DFT results

| formula | system | functional | remark | result |
|---|---|---|---|---|
| molybdenum (110) surface with an ordered (2×1) oxygen adlayer in three-fold hollows at half-monolayer coverage | reaction HfCp(NMe2)3 → Hf(C5H5)(NMe2)2* + NMe2* (HfCp(NMe2)3 = (cyclopentadienyl)tris(dimethylamido)hafnium), 1.12 nm² cell, gas at 10 Pa | transition-state theory on optB88-vdW//r²SCAN+rVV10 | r2SCAN+rVV10 missed its lab check on sticking probabilities; a higher saddle may lie on the way; crowded by its periodic images; the product can fall back, so it assumes a further step that takes 1 s | lg(r_net / s⁻¹) per site, competing pathways excluded, T = 150 °C 4.1; lg(r_net / s⁻¹) per site, competing pathways excluded, T = 250 °C 4.1 |
| amorphous SiO₂ with 4.1 OH per 100 Å² of surface | reaction C6H6O3P* + H* → C6H6 + HO3P* at a full inhibitor layer of phenylphosphonic acid (bound by PhPO3H2 + OH* → PC6H6O3* + H2O; 3.4 per nm²), 1.45 nm² cell | transition-state theory on rev-vdW-DF2//r²SCAN+rVV10 | r2SCAN+rVV10 missed its lab check on layers' densities and losses; one patch of a glass that a learned potential made; other bonds change too; the loss may only thin the layer; the slab has a lower form; with estimated vibrations | lg(r_net / s⁻¹) per site, competing pathways excluded, T = 150 °C -22.2; lg(r_net / s⁻¹) per site, competing pathways excluded, T = 250 °C -15.5; lg(r_net / s⁻¹) per site, competing pathways excluded, T = 350 °C -11.0; lg(r_net / s⁻¹) per site, competing pathways excluded, T = 450 °C -7.7 |
| bare (100) face of TiN | reaction Ru(EtCp)(NC4H4) → Ru(EtCp)* + NC4H4* (Ru(EtCp)(NC4H4) = (ethylcyclopentadienyl)(pyrrolyl)ruthenium), 1.16 nm² cell, gas at 10 Pa | transition-state theory on rev-vdW-DF2//r²SCAN+rVV10 | this method missed its lab check on sticking probabilities; a higher saddle may lie on the way; a lower, reacted state exists; an approximate top, which may be no true saddle; with estimated vibrations | lg(r_net / s⁻¹) per site, competing pathways excluded, T = 150 °C -0.3; lg(r_net / s⁻¹) per site, competing pathways excluded, T = 250 °C 1.0; lg(r_net / s⁻¹) per site, competing pathways excluded, T = 350 °C 0.7; lg(r_net / s⁻¹) per site, competing pathways excluded, T = 450 °C 0.4 |
| bare (110) face of copper | reaction MoO2Cl2 → MoO2Cl* + Cl* at a full inhibitor layer of butanethiol (bound by BuSH → C4H9S* + ½ H2; 5.6 per nm²), 1.08 nm² cell, gas at 10 Pa | transition-state theory on r²SCAN+rVV10 | not checked against measurements; from a constrained structure, not a true saddle; the inhibitors move aside, over an unknown barrier; the product can fall back, so it assumes a further step that takes 1 s; the top may be a constrained point on the way into the layer; with estimated vibrations | lg(r_net / s⁻¹) per site, competing pathways excluded, T = 250 °C -12.5; lg(r_net / s⁻¹) per site, competing pathways excluded, T = 400 °C -9.8; lg(r_net / s⁻¹) per site, competing pathways excluded, T = 550 °C -9.4 |
| bare (110) face of tungsten | reaction Mo(C6H6)2 → C12H11Mo* + H* (by C-H scission) at a full inhibitor layer of aniline (bound by aniline → C6H6N* + ½ H2; 2.7 per nm²), less one molecule per cell,, 1.48 nm² cell, gas at 10 Pa | transition-state theory on rev-vdW-DF2//r²SCAN+rVV10 | not checked against measurements; a by-product's leaving isn't counted; a spectator ligand has slipped on or left its metal; a structure isn't fully relaxed; an unconfirmed saddle; other bonds change too; with estimated vibrations | lg(r_net / s⁻¹) per site, competing pathways excluded, T = 150 °C 4.2; lg(r_net / s⁻¹) per site, competing pathways excluded, T = 250 °C 4.2; lg(r_net / s⁻¹) per site, competing pathways excluded, T = 350 °C 4.1 |
| bare (0001) face of ruthenium | reaction Ru(EtCp)2 → C14H17Ru* + H* (by C-H scission; Ru(EtCp)2 = bis(ethylcyclopentadienyl)ruthenium) at a full inhibitor layer of imidazole (bound by imidazole → C3H3N2* + ½ H2; 4.4 per nm²), 1.57 nm² cell, gas at 10 Pa | transition-state theory on r²SCAN+rVV10 | not checked against measurements; assumes that the H is carried off; the inhibitors move aside, over an unknown barrier; the top may be a constrained point on the way into the layer; with estimated vibrations | lg(r_net / s⁻¹) per site, competing pathways excluded, T = 150 °C -16.2; lg(r_net / s⁻¹) per site, competing pathways excluded, T = 250 °C -13.4; lg(r_net / s⁻¹) per site, competing pathways excluded, T = 350 °C -11.5 |
| bare (111) face of platinum | reaction Ru(dmpd)2 → C14H21Ru* + H* (by C-H scission; Ru(dmpd)2 = bis(2,4-dimethylpentadienyl)ruthenium), 1.07 nm² cell, gas at 10 Pa | transition-state theory on r²SCAN+rVV10 | this method missed its lab check on sticking probabilities; a higher saddle may lie on the way; assumes that the H is carried off; its electronic state is in doubt; the adsorbed molecule has a nearly broken bond | lg(r_net / s⁻¹) per site, competing pathways excluded, T = 150 °C 0.4; lg(r_net / s⁻¹) per site, competing pathways excluded, T = 250 °C 3.0; lg(r_net / s⁻¹) per site, competing pathways excluded, T = 350 °C 4.0; lg(r_net / s⁻¹) per site, competing pathways excluded, T = 450 °C 4.1 |
| OH-terminated a-WO₃ (4.1 OH/nm²) as a model for tungsten native oxide | reaction O-H* + MoCl5 → O-MoCl4* + HCl at a full inhibitor layer of ethanol (bound by EtOH + OH* → C2H5O* + H2O; 3.4 per nm²), less one molecule per cell,, 1.46 nm² cell, gas at 10 Pa | transition-state theory on optB88-vdW//r²SCAN+rVV10 | not checked against measurements; a lower path may exist; from a constrained structure, not a true saddle; one patch of a glass that a learned potential made; the products lie above the transition state; with estimated vibrations | lg(r_net / s⁻¹) per site, competing pathways excluded, T = 250 °C -2.4; lg(r_net / s⁻¹) per site, competing pathways excluded, T = 400 °C -1.4; lg(r_net / s⁻¹) per site, competing pathways excluded, T = 550 °C -0.8 |